Calculated properties

We ran r2SCAN on an O atom (bonded to 4 In; 2.72 Å from the defect) at an O vacancy holding one H (charge -1; as H on metal; the missing O was bonded to 3 In; nearest metals In at 2.0 Å, In at 2.6 Å, In at 2.9 Å, Zn at 3.1 Å and In at 3.6 Å) in a-InGaZnO₄ at a low density of 4.75 g/cm³ (remark: not checked against measurements; a learned potential made the glass; metals trap two of the electrons, and in HSE06 such forms are almost never as stable as charge +1; without the cell's charged background, about 0.2 eV higher per unit of positive charge; with the core hole its sign may differ) and found that its O 1s BE shift (initial state only) vs. mean O BE of the defect-free film is 0.51 eV and its initial-state O 1s core-level binding energy shift relative to the same atom in the defect-free structure is 0.40 eV.